- monoclinic ordered Hf0.5Ti0.5O2 (Cm), +1% uniaxial strain along [010]: DFT (PBE) lattice parameter a 12.84 Å, cell parameter along the b axis 3.934 Å, c-axis length 6.800 Å, mass density 5.878 g/cm3, nearest-neighbor distance averaged over all atoms 1.917 Å, shortest O–neighbor distance in the first coordination shell 1.739 Å; vs experimental value: unstrained Hf0.5Ti0.5O2 (Pbcn): density = 7.21 g/cm³
- Al3N2P (P3m1): DFT (PBE) lattice parameter a 3.328 Å, c-axis length 8.450 Å, mass density 2.867 g/cm3, nearest-neighbor distance averaged over all atoms 1.980 Å
- TiV3O8 (P2/m): r2SCAN meta-GGA lattice parameter a 4.560 Å, cell parameter along the b axis 2.868 Å, c-axis length 9.146 Å, mass density 4.563 g/cm3, nearest-neighbor distance averaged over all atoms 1.908 Å, lattice angle β of the conventional cell 90.37 deg
- cubic NiPtSi (F-43m), at 5 GPa: DFT (PBEsol) lattice parameter a 5.501 Å, mass density 11.25 g/cm3, nearest-neighbor distance averaged over all atoms 2.382 Å, shortest Si–neighbor distance in the first coordination shell 2.382 Å, longest Si bond length in the first coordination shell 2.382 Å, ΔV/V0 -2.387 %